TaRuNiCu (space group Pmmm) ((001) plane strained biaxially by -0.8%) was studied in DFT-r2SCAN, where its density of states within about 0.2 eV of the Fermi level equals 0.198 states/eV per atom, its mean Fermi velocity equals 4.067 10⁵ m/s, its energy relative to the unstrained cell equals 2.278 meV/atom and its mean in-plane stress, positive in tension equals -3.549 GPa.
Within DFT-r2SCAN, Y2PtAu (space group Fm-3m) (remark: without LO-TO splitting) is found to have a top optical phonon of 173 cm⁻¹.
Within PET-OMat-S (machine-learned potential), SnSi3 (space group P3m1) (-3% strain applied along the [0001] axis) is found to have a volume of 23 Å³ per atom.
ScInN2 (space group Pmma) was studied in rev-vdW-DF2, where its energy of formation equals -0.9 eV per atom.
HfZnAl2 (space group I4/mmm) was studied in DFT-HSE06 (remark: doubtful: it includes the strain energy of another functional's geometry), where its energy of formation equals -0.2 eV per atom.
Ta2VN3 (space group P63/mmc) was studied in r2SCAN+SOC, where its volume equals 10 Å³ per atom.
Within DFT-HSE06, Ba4Hf3O10 (space group I4/mmm) (+2.25% shear strain between [100] and [001]) (remark: without LO-TO splitting) is found to have a top optical phonon of 713 cm⁻¹.
Within DFT-PBEsol, Hf3ZrO8 (space group I-42m) is found to have a mean lattice thermal conductivity at 300 K of 3.880 W/(m K), a lattice thermal conductivity across the c axis at 300 K of 4.095 W/(m K), a lattice thermal conductivity along the c axis at 300 K of 3.451 W/(m K) and a mean lattice thermal conductivity at 300 K with a single isotope of each element of 3.884 W/(m K).
Mn4Zn3GaPb4 (space group Amm2) was studied in AM05 (remark: not the ground state), where its density of states within about 0.4 eV of the Fermi level equals 0.706 states/eV per atom, its spin polarisation near the Fermi level equals -35.29 % and its largest spin moment on one atom equals 3.349 μB.
Within PET-OMAD-S (machine-learned potential), Mg5Zr3 (space group I4/mmm) is found to have an elastic constant C44 of 50.39 GPa, a Poisson's ratio (Hill average) of 0.297, a longitudinal speed of sound in a polycrystal of 5.059 km/s, a transverse speed of sound in a polycrystal of 2.720 km/s and an elastic Debye temperature of 325.3 K.
Within DFT-HSE06, RuN2 (space group Pnnm) is found to have a density of states within about 0.2 eV of the Fermi level of 0.223 states/eV per atom.
Within DFT-HSE06, NbAuAg (space group Cmme) is found to have an energy of formation of -0.1 eV per atom.
Mg5VO6 (space group C2/m) was studied in DFT-PBEsol, where its volume equals 9 Å³ per atom.
Within DFT-PBEsol, InAuSn (space group F-43m) (remark: without LO-TO splitting) is found to have a top optical phonon of 115 cm⁻¹.
Within DFT-HSE06, CdHgBi2As2 (space group Pm) is found to have a density of states within about 0.4 eV of the Fermi level of 0.287 states/eV per atom and an energy of mixing from HgBiAs and CdBiAs in the P3m1 structure of 6.314 meV/atom.
Within r2SCAN+rVV10, Ni2As (space group P4/nmm) is found to have a density of states within about 0.2 eV of the Fermi level of 0.836 states/eV per atom.